First-principles data

| crystal | symmetry | system | functional | result | experiment |
|---|---|---|---|---|---|
| Au | Fm-3m | - | TPSS | bulk modulus 177 GPa | bulk modulus = 180 GPa (fcc) |
| ScAlO3 perovskite | Pnma | +1.5% axial strain in the [001] direction | DFT (PBEsol) | energy relative to the unstrained cell 1.951 meV/atom; uniaxial stress, positive in tension 4.757 GPa | - |